According to evGW0@r2SCAN, Ba₄N₂FBr (R-3m, rhombohedral) has a calculated widest band gap in the vicinity of the Fermi level of 1.949 eV and a calculated energy gap between occupied and unoccupied states of 1.949 eV. At the r2SCAN level, Ag_Pd in RaPdO₃ (P6₃mc, hexagonal) (1 in every 6 substituted) (remark: doubtful: the cell's symmetry or starting geometry may have kept it from a lower structure) shows a calculated widest band gap in the vicinity of the Fermi level of 1.035 eV and a calculated energy gap between occupied and unoccupied states of 0.000 eV. At the r2SCAN level, P_O in AuOCl (gold oxychloride) (R-3, rhombohedral) (1 in every 12 substituted) shows a calculated widest band gap in the vicinity of the Fermi level of 0.687 eV and a calculated energy gap between occupied and unoccupied states of 0.687 eV. Measurements on undoped SnO2 (rutile, P42/mnm) find a band gap of 3.7 eV (0 K). According to HSE06, Zn_Sn in cassiterite (tin dioxide) (1 in every 8 substituted) has a calculated widest band gap in the vicinity of the Fermi level of 2.206 eV, a calculated energy gap between occupied and unoccupied states of 0.157 eV, a net spin magnetic moment per cell of 2 Bohr magnetons and a maximum site-projected spin moment of 0.290 Bohr magnetons. At the HSE06 level, Ag_Bi (site 1 of 2) in rhombohedral barium bismuthate (R-3, rhombohedral) (x_Ag = 25%) shows a calculated widest band gap in the vicinity of the Fermi level of 0.731 eV and a calculated energy gap between occupied and unoccupied states of 0.000 eV. At the HSE06 level, neutral v_Fr in Fr₂PtTe₂ (Immm, orthorhombic) (periodic cell with 35 atoms) shows a calculated widest band gap in the vicinity of the Fermi level of 1.644 eV and a calculated energy gap between occupied and unoccupied states of 0.000 eV. According to HSE06+D3(BJ), P_Se (site 3 of 5) in HfZr₄Se₁₀ (C2/m, monoclinic) (1 in every 30 substituted) has a calculated widest band gap in the vicinity of the Fermi level of 0.846 eV and a calculated energy gap between occupied and unoccupied states of 0.000 eV. Experimentally, undoped YCu3Se3 (trigonal, P-3) has a band gap of 0.88 eV (thermal gap from conductivity). According to DD-r2SCANH, Ni_Cu in YCu₃Se₃ (R-3, rhombohedral) (1 in every 12 substituted) (remark: doubtful) has a calculated widest band gap in the vicinity of the Fermi level of 1.614 eV. At the HSE06 level, MgCu₂GeTe₄ (I-42m, tetragonal) shows a calculated widest band gap in the vicinity of the Fermi level of 0.959 eV and a calculated energy gap between occupied and unoccupied states of 0.959 eV. At the PBEsol level, a neutral Pb vacancy (site 1 of 5) in Pb5S3SeTe (Imm2) (30-atom cell) shows a calculated widest band gap in the vicinity of the Fermi level of 0.417 eV and a calculated energy gap between occupied and unoccupied states of 0.000 eV. At the HSE06 level, Cd substituting for Bi in a sheet of Bi2In2Sb2Te9 (1 in 4) shows a calculated widest band gap in the vicinity of the Fermi level of 0.649 eV and a calculated energy gap between occupied and unoccupied states of 0.000 eV. At the RS-DDH level, In_Ge in La₂GeMoO₈ (I-4, tetragonal) (1 in every 5 substituted) (remark: doubtful: the run may have ended in a false, metastable or unconverged electronic or spin state) shows a calculated widest band gap in the vicinity of the Fermi level of 3.658 eV, a calculated energy gap between occupied and unoccupied states of 0.000 eV and a maximum site-projected spin moment of 0.180 Bohr magnetons. Experiment gives GeS2 (amorphous) an optical gap of 3.07 eV. According to HSE06, GeS2 (I-42d) has a calculated widest band gap in the vicinity of the Fermi level of 3.727 eV and a calculated energy gap between occupied and unoccupied states of 3.727 eV. According to HSE06, Cd substituting for Ga (site 3 of 4) in Ga6PSb5 (Pmm2) (1 in 24) has a calculated widest band gap in the vicinity of the Fermi level of 0.390 eV and a calculated energy gap between occupied and unoccupied states of 0.000 eV. Experiment gives undoped HfS3 (ZrSe3 type, P21/m) an optical gap of 2.8 eV (optical absorption). At the DD-RSH-CAM level, Ru substituting for S (site 2 of 3) in HfS3 (P21/m) (4.17% Ru) shows a calculated widest band gap in the vicinity of the Fermi level of 1.823 eV, a calculated energy gap between occupied and unoccupied states of 1.823 eV, a net spin magnetic moment per cell of 2 Bohr magnetons and a maximum site-projected spin moment of 1.505 Bohr magnetons. At the r2SCAN+rVV10 level, Te_Se in Zn₄S₃Se (P6₃mc, hexagonal) (1 in every 6 substituted) shows a calculated widest band gap in the vicinity of the Fermi level of 1.694 eV and a calculated energy gap between occupied and unoccupied states of 1.694 eV. According to HSE06, ScCr₂AlS₆ (R3, rhombohedral) has a calculated widest band gap in the vicinity of the Fermi level of 1.589 eV, a calculated energy gap between occupied and unoccupied states of 1.589 eV and a maximum site-projected spin moment of 2.987 Bohr magnetons. At the HSE06 level, TlSbO3 (R-3) (remark: doubtful: it relaxed to a cell whose proportions differ from the given one's by over 8%) shows a calculated widest band gap in the vicinity of the Fermi level of 3.809 eV and a calculated energy gap between occupied and unoccupied states of 3.809 eV. Experiment gives undoped MgWO4 (wolframite, P2/c) a band gap of 4.06 eV (direct, optical absorption). According to SOGGA11, Sr_W in huanzalaite (magnesium tungstate) (1 in every 8 substituted) (remark: doubtful) has a calculated widest band gap in the vicinity of the Fermi level of 2.353 eV. At the r2SCAN0 level, a neutral Zr vacancy (next to 6 S) in Zr2Sn3S5Se5 (P3m1) (45-atom cell) shows a calculated widest band gap in the vicinity of the Fermi level of 1.454 eV and a calculated energy gap between occupied and unoccupied states of 1.454 eV. At the vdW-DF-C09 level, P_Se (site 5 of 5) in Hf₄ZrS₅Se₅ (Cm, monoclinic) (1 in every 10 substituted) shows a calculated widest band gap in the vicinity of the Fermi level of 0.591 eV and a calculated energy gap between occupied and unoccupied states of 0.000 eV. According to r2SCAN+D4, Sb_P in K₃BP₂ (C2/c, monoclinic) (1 in every 8 substituted) has a calculated widest band gap in the vicinity of the Fermi level of 1.988 eV and a calculated energy gap between occupied and unoccupied states of 1.988 eV. According to PBEsol, Nb_Si (site 1 of 2) in two-layer pseudowollastonite (calcium metasilicate) (C2/c, monoclinic) (1 in every 6 substituted) has a calculated widest band gap in the vicinity of the Fermi level of 3.160 eV and a calculated energy gap between occupied and unoccupied states of 0.624 eV. At the HSE06 level, Cl_S (3-fold site) in AgPbAsS₃ (P2₁/c, monoclinic) (1 in every 12 substituted) (remark: doubtful: a missing or small moment may come from starting with too little spin, or none) shows a calculated widest band gap in the vicinity of the Fermi level of 0.564 eV, a calculated energy gap between occupied and unoccupied states of 0.000 eV, a net spin magnetic moment per cell of 0.000 Bohr magnetons and a maximum site-projected spin moment of 0.000 Bohr magnetons. At the DD-r2SCANH level, Eu substituting for La in La2Zr2O7 (Fd-3m) (1 in 8) (remark: doubtful) shows a calculated widest band gap in the vicinity of the Fermi level of 4.138 eV. According to r2SCAN+rVV10, Pb substituting for Al in Al2B5N7 (C2) (1 in 6) has a calculated widest band gap in the vicinity of the Fermi level of 3.004 eV and a calculated energy gap between occupied and unoccupied states of 0.485 eV. At the MS0 level, Ba₄SbTe₂Cl (I4/mmm, tetragonal) shows a calculated widest band gap in the vicinity of the Fermi level of 0.984 eV and a calculated energy gap between occupied and unoccupied states of 0.984 eV. According to r2SCAN, Lu₂TiSiO₇ (Cm, monoclinic) has a calculated widest band gap in the vicinity of the Fermi level of 4.714 eV and a calculated energy gap between occupied and unoccupied states of 4.714 eV. According to DD-RSH-CAM, neutral v_O (next to 2 Sc) in Ba₃Sc₂WO₉ (P-3m1, trigonal) (periodic cell with 30 atoms) (remark: doubtful: the moment doesn't fit the electron count, so bands are partly filled on this k-mesh) has a calculated widest band gap in the vicinity of the Fermi level of 2.664 eV, a calculated energy gap between occupied and unoccupied states of 0.000 eV, a net spin magnetic moment per cell of 1.5 Bohr magnetons and a maximum site-projected spin moment of 0.289 Bohr magnetons. At the r2SCAN+SOC level, MgBeSi₂As₄ (I-4, tetragonal) shows a calculated widest band gap in the vicinity of the Fermi level of 1.384 eV and a calculated energy gap between occupied and unoccupied states of 1.384 eV. At the LDA level, GeSi7 (Pmn21) shows a calculated widest band gap in the vicinity of the Fermi level of 0.433 eV and a calculated energy gap between occupied and unoccupied states of 0.433 eV. According to HSE06, Sb_S (site 1 of 2) in a sheet of TiS₂I₂ (1 in every 12 substituted) (remark: doubtful) has a calculated widest band gap in the vicinity of the Fermi level of 0.852 eV.